We ran PBEsol on rescaled r2SCAN geometries on a freestanding 1.19 nm (111) film of Ag (Fm-3m) (5 atomic planes, ordered array of 6.9 H adatoms per nm² on the upper surface) (remark: not checked against measurements) and found that its adsorption energy per H atom relative to ½ H2 (negative = bound, no ZPE) is -0.02 eV.